At the r2SCAN meta-GGA level, orthorhombic LaOsRhB2 (space group No. 22) shows an ε″ (interband, 0.5 eV) of 36, an ε″ (interband, 0.75 eV) of 24, an ε″ (interband, 1 eV) of 19, an ε″ (interband, 1.25 eV) of 14, an ε″ (interband, 1.5 eV) of 15 and an ε″ (interband, 2 eV) of 19. According to r²SCAN+rVV10 shifted to the HSE06 gap, orthorhombic CsPu2Cl5 (space group No. 71) has a refractive index at 589 nm for light polarized along a of 1.49, a refractive index along the b axis at 589 nm of 1.94 and an index of refraction along c at a wavelength of 589 nm of 1.67.